{"compound": "trigonal SbS", "space_group": "P-3m1", "method": "vdW-DF-cx", "net spin moment [μ_B/atom]": 0.00}